First-principles data

When interstitial H in WSi2 [I4/mmm] (under 1 bar of H2, if no compound forms) is calculated with r2SCAN meta-GGA (remark: not checked against measurements), the base-10 logarithm of the solid solubility of hydrogen at 100 °C in atoms per matrix atom is -23.6, the base-10 logarithm of the solid solubility of hydrogen at 400 °C in atoms per matrix atom is -14.6 and the base-10 logarithm of the solid solubility of hydrogen at 800 °C in atoms per matrix atom is -10.4.